Task: estimate the B3LYP-D4/C-PCM with 12 explicit outer waters result for [In(C6H15NO3)(H2O)3]³⁺(aq) (capped octahedral, singlet, ligand bound by 3 alcohol OH and 1 amine N, protonated at coordinated alcohol O ×3; ligand, in any protonation state: triethanolamine).
Answer: mean bond length from In to the ligand's alcohol OH 2.251 Å, mean coordination bond length ⟨In–N(amine)⟩ 2.416 Å, mean indium–oxygen distance for inner-sphere water ligands 2.234 Å, number of H-bonds donated to outer-shell waters 9 and number of H-bonds accepted by the solute from the outer waters 1

Q: What does optB88-vdW//rev-vdW-DF2 give for N2 adsorbed on the Si-terminated (112) surface of tetragonal MoSi2 precovered with Si at 16.9 nm⁻² (1.24 nm² cell) (remark: the same calculation in rev-vdW-DF2 missed its lab check on clean surfaces; the surface itself rearranges; the layer rearranges into a lower form than its reference; the layer has a lower arrangement that the search missed)?
A: The adsorption energy E_ads (negative = bound) is -0.18 eV and the change in adsorbate binding energy from the clean surface (positive = weakened, negative = strengthened) is -0.02 eV.

Task: estimate the r2SCAN result for a single H substituting for one O in amorphous In–Zn oxide of composition In:Zn = 1:3 (charge 0, with H bonded to Zn at 1.65 Å, and 2.73 Å from the nearest O) (remark: a learned potential made the glass).
Answer: net Bader charge of H -0.44 e

Q: What does rev-vdW-DF2 give for CF2O(ads) → CFO(ads) + F(ads) on the Rh(211) surface (remark: not checked against measurements)?
A: The reaction energy with each species adsorbed separately is -1.00 eV.